MgCd5Te6 in P3m1 was studied in PBEsol, where its volume equals 34.1 Å³ per atom.
Within LDA, orthorhombic TaVSi₂ in Pmmm, no. 47 (20 GPa) is found to have a volume of 12.7 Å³ per atom.
Within PET-OMat-S (machine-learned potential), La2PtZn in P4/mmm is found to have a volume of 25.9 Å³ per atom.
monoclinic PtVS₂Se₂ in C2/m, no. 12 was studied in PBE+D3(BJ), where its volume equals 18.8 Å³ per atom.